Computed values

r²SCAN gives inverse spinel copper cobaltite (space group Imma) a magnetization M of 0.00 μ_B/atom.
r²SCAN gives Sr4Ti4O11 (space group Amm2) (remark: the magnetic order is undecided) a magnetization M of 0.10 μ_B/atom.
r2SCAN+rVV10 gives Zr3Sb (space group I-4) a magnetization M of 0.00 μ_B/atom.
HSE06 predicts that KLuZnSe3 (space group Cmcm) has a magnetization M of 0.00 μ_B/atom.
r²SCAN gives Na2O2·8H2O (space group C2/c) a magnetization M of 0.00 μ_B/atom.
r2SCAN+rVV10 gives monoclinic silver orthovanadate a magnetization M of 0.00 μ_B/atom.
r2SCAN+rVV10 gives La3SbO7 (space group Cmcm) a magnetization M of 0.00 μ_B/atom.
r²SCAN gives AlRuO4 (space group P2_1/c) a magnetization M of 0.00 μ_B/atom.
r2SCAN+rVV10 gives Ag16Cd7PdGe8Te8Se24 (space group Cm) a magnetization M of 0.00 μ_B/atom.
r²SCAN predicts that Sc3Os2Tl (space group P-3m1) has a magnetization M of 0.00 μ_B/atom.
r2SCAN+rVV10 predicts that KTl3Se2 (space group C2/m) has a magnetization M of 0.00 μ_B/atom.
r2SCAN+rVV10 predicts that Cd2SeS (space group Pna21) has a magnetization M of 0.00 μ_B/atom.